Simulation summary

compound; case; method; remark; σ_peak of the O K-edge absorption (single peak) [Mb]
amorphous form of InGaZnO₄; O atom (neighbours Ga at 1.81 Å (which has 4 O), Ga at 1.82 Å (4 O), Zn at 1.96 Å (4 O)), defect-free, melt-quenched sample 3, broadened by 1 eV, energy scale aligned to the experimental peak of ZnO; r2SCAN with a full core hole; "not checked against measurements; a learned potential made the glass"; 1.16